First-principles data

With PBEsol, we obtain for TiTaWAl5 (P4/mmm) a c<sub>33</sub> of 204.3 GPa, a c<sub>44</sub> of 94.53 GPa and a ν<sub>H</sub> of 0.304.